Simulation summary

With r2SCAN+rVV10, we obtain for a surface O atom (bonded to 2 Hf, and to Ti of the adsorbate; 0.8 Å below the adsorbate-free surface's top heavy atom; one of 2 alike) beside the adsorbed product of the step O-H* + Ti(OiPr)4 → O-Ti(OiPr)3* + iPrOH on hydroxylated monoclinic HfO2(001) surface (7.6 bridging OH/nm²) (adsorption density 0.95 nm⁻²) (remark: the product may have lower forms) a shortest bond length O-Hf of 2.05 Å, a longest bond length O-Hf of 2.14 Å and a bond length O-Ti (to the adsorbate) of 1.99 Å.